DFT results

formula	space group	method	remark	volume [Å³/atom]
Ca4GeTe5	I4, No. 79	HSE	-	31.7
SrCaGeO4	Cmcm	GGA-PBEsol	doubtful: it relaxed to a cell whose proportions differ from the given one's by over 8%	12.3